Calculated properties

Compound	Symmetry	Case	Theory	Remark	Result
GaP	F-43m	1/2[1-10](111) slip, on the shuffle plane, electron density ne = 10×10²⁰ /cm³ (free carriers)	r²SCAN	not checked against measurements	unstable stacking fault energy γ_usf with in-plane relaxation also allowed 1097 mJ/m²; fractional slip displacement at the energy maximum, with lateral as well as normal relaxation 0.5
Mg:HfO2 in the antipolar Pbca phase, 3.12 cation% Mg, with compensating V_O on 1.56% of O sites	-	lattice-matched to the polar phase's (001) plane under -2% biaxial strain, own minimum-energy orientation, cation disorder from a single Hf31MgO63 SQS	r²SCAN	not checked against measurements	film energy relative to the polar orthorhombic phase (Pca2_1) film -43.7 meV per formula unit
the gas-phase ion-pair formation e⁻ + HfCl2(OH) → HfCl2⁺ + OH⁻ + e⁻	-	-	r2SCAN-D4//ωB97X-D3(BJ)	not checked against measurements	minimum energy thermochemically required for the reaction at 0 K 11.55 eV
amorphous InGaZnO4	-	O atom (bonded to 2 In and 1 Ga; 3.05 Å from the defect) at interstitial H (charge +1; as a hydroxyl; nearest metals Zn at 2.3 Å, Ga at 2.4 Å, Zn at 2.8 Å, In at 3.0 Å and Ga at 3.1 Å)	r²SCAN	such values missed their lab check; a learned potential made the glass; the structure isn't a minimum in HSE06; includes a lasting rearrangement of the glass	¹⁷O NMR quadrupolar coupling parameter C_Q 5.20 MHz; EFG asymmetry parameter η 0.16